First-principles data

* SrZnC2O6 (space group R-3): r2SCAN+D3(BJ)-ATM εs 11.7
* Sc3AlO6 (space group Cmc21): PBEsol εs 17.0
* CaMg2S3 (space group P-3m1): N12 εs 14.9
* ordered CdS0.5Te0.25Se0.25 (space group I-4): PBEsol (remark: doubtful) εs 11.2
* lanthanum disilicate (space group P43212): PBEsol εs 12.2
* antifluorite Li2S (space group Fm-3m): PBEsol εs 7.4
* TlHgGaF6 (space group P312): PBEsol εs 9.8
* ordered Sn0.5Si0.25Ge0.25O2 (space group C2): PBEsol εs 6.1
* LuBiO4 (space group P21/c): PBEsol (remark: doubtful) εs 25.4
* Zn2Ge2P3Sb (space group C2): PBEsol (remark: doubtful) εs 16.6
* YAlNb2O8 (space group C2): PBEsol εs 30.9
* aluminum monoxycarbide (space group I-42d): PBEsol εs 11.5
* Sn2SO3 (space group R-3m): PBEsol εs 9.2
* Pb3ZnSTe3 (space group Amm2): PBEsol (remark: doubtful) εs 43.2
* AgInGeO4 (space group I-4): PBEsol (remark: doubtful) εs 9.6
* Al3AsP2 (space group Cc): PBEsol εs 10.9